Calculated properties

Task: estimate the r2SCAN+rVV10 result for AlB2-type YSi₂(101̄1) on hexagonal Ru(101̄0), fit 2.
Answer: W_sep 4.11 J/m^2, shortest interatomic distance across the interface 2.37 Å and ΔΦ (YSi₂ relative to Ru) -0.740 eV

Q: What does r2SCAN+rVV10 give for orthorhombic LiC(011) on cubic BaSnO₃(100), fit 2?
A: The W_sep is 1.55 J/m^2, the shortest interatomic distance across the interface is 1.95 Å and the interfacial dipole energy is -0.475 eV.